| Formula | Space group | Method | Remark | E_form [eV per atom] |
|---|---|---|---|---|
| MoWAl10 intermetallic | P312, #149 | AM05 | doubtful: it includes the strain energy of another functional's geometry | -0.20 |
| InBiSb2O8 | I-4 | GAM | - | -1.24 |
| barium strontium iridium selenide (Ba2SrIrSe6) | Fm-3m, #225 | DFT-LDA | doubtful: it includes the strain energy of another functional's geometry | -1.00 |
| Ag8In | I4/mmm | r2SCAN meta-GGA | - | -0.02 |
| hafnium zinc carbide (Hf4ZnC3) | P63/mmc, #194 | MACE-MPA-0 (machine-learned potential) | - | -0.85 |
| thallium telluride (Tl2Te5) | C2/m, #12 | OFR2 | doubtful: it includes the strain energy of another functional's geometry | -0.13 |
| La4SiGe3 | Cm, #8 | DFT-LDA | doubtful: it includes the strain energy of another functional's geometry | -0.81 |
| Hg2Mg3Te5 | R3m | PET-MAD-S 1.6 (machine-learned potential) | - | -0.73 |
| beryllium lead sulfide (Be3PbS4) | P-43m, #215 | HSE06 hybrid DFT | - | -0.62 |
| Ba2SiSSe3 | P21/m, #11 | r2SCAN meta-GGA | - | -1.74 |
| Zn2GaSn intermetallic | Pmma, #51 | optB88-vdW | doubtful: it includes the strain energy of another functional's geometry | 0.16 |
| indium gallium chloride (InGaCl6) | C2, #5 | PET-MAD-S 1.6+D3(BJ) (machine-learned potential) | - | -1.41 |
| Ge7Si6C3 | R3m, #160 | rSCAN | doubtful: it includes the strain energy of another functional's geometry | 0.42 |
| SrCaSn4 intermetallic | P2/m, #10 | MACE-MPA-0 (machine-learned potential) | - | -0.47 |
| lithium ytterbium copper phosphide (LiYbCu2P2) | P-3m1, #164 | DFT (PBEsol) | - | -0.77 |
| MgZn5S4Te2 | R3, #146 | PBEsol+D3(BJ) | - | -0.76 |
| Pb4Si7C | P3m1, #156 | r2SCAN+SOC | - | 0.67 |
| CaLaIrZn intermetallic | Amm2, #38 | DFT (PBEsol) | - | -0.44 |
| scandium silver oxide (ScAgO2) | P3m1, #156 | RPA@r2SCAN | - | -2.42 |
| gold aluminum oxide (AuAlO2) | Pna21, #33 | DFT (PBEsol) | - | -1.72 |
| AuCu2Al intermetallic | P21/m, #11 | PET-OMAD-S (machine-learned potential) | - | -0.21 |
| ZrTiSe2Te2 | P3m1, #156 | rev-vdW-DF2 | - | -1.02 |
| Hf4Ru5In intermetallic | P4/mmm, #123 | vdW-DF3-opt2 | doubtful: it includes the strain energy of another functional's geometry | -0.67 |
| Sn2Pt3S5Se5 | P3m1, #156 | rev-vdW-DF2 | - | -0.41 |
| TiFe2Ga intermetallic | P4/mmm, #123 | DFT (PBEsol) | - | -0.40 |
| Mg3La3Pt2Ni | P-62m | vdW-DF2 | doubtful: it includes the strain energy of another functional's geometry | -0.80 |
| MnFe5Pt2 | Pmmm | DFT (PBEsol) | - | -0.01 |
| Pt3Mn4 intermetallic | R3, #146 | DFT (PBEsol) | not the ground state | -0.03 |
| MnCo2In3 intermetallic | P4/mmm, #123 | MACE-MPA-0 (machine-learned potential) | - | 0.15 |
| Co2PtFe4 intermetallic | I4mm, #107 | SevenNet-l3i5 (machine-learned potential) | - | -0.07 |
| Co2InAg3Al4 intermetallic | Amm2, #38 | r2SCAN+rVV10 | doubtful: it includes the strain energy of another functional's geometry | -0.21 |
| cadmium hafnium fluoride (CdHfF6) | R-3, #148 | RPA@r2SCAN | doubtful: it includes the strain energy of another functional's geometry | -3.33 |